Calculated properties

crystal	space group	case	method	remark	d_min(Cu–Be) at peak stress (neighbor pairs of the unstrained lattice) [Å]	largest separation of initially neighbouring copper and beryllium atoms at the highest stress reached [Å]	d_min(Cu–Cu) at peak stress (neighbor pairs of the unstrained lattice) [Å]	longest Cu–Cu bond length at peak stress (bonds as defined in the unstrained crystal) [Å]	d_min(Be–Be) at peak stress (neighbor pairs of the unstrained lattice) [Å]	longest Be–Be bond length at peak stress (bonds as defined in the unstrained crystal) [Å]
CuBe	Pm-3m	in shear on (110) along [001], other stresses relaxed	DFT-r2SCAN	past the first instability in r2SCAN	2.19	2.67	2.51	2.84	2.51	2.84